Computed values

kesterite-type CZTS, Se_Sn defect, 1 out of 5 / hybrid DFT (HSE06) / length of lattice vector a: 5.455 Å / c: 10.86 Å / average distance from the dopant site to its 4 nearest neighbors: 2.439 Å / ΔV/V (per-atom volumes): -0.157 %
Pb5Mg2S5Se2 (Cm) / AM05 / computed widest band gap in the vicinity of the Fermi level: 0.204 eV / computed electronic gap between occupied and empty levels: 0.204 eV
FeTa3S6 (P6322) / DFT (r2SCAN) (remark: doubtful: the cell isn't fully relaxed) / DOS within ~0.4 eV of EF: 0.484 states/eV per atom / spin polarisation of the electronic states near the Fermi level: -18.95 % / max. atomic spin moment ms: 3.177 μ_B
Al2In3N2P3 (Imm2), (100) face, 3.8 Å slab / hybrid DFT (HSE06) / computed direct band gap: 1.651 eV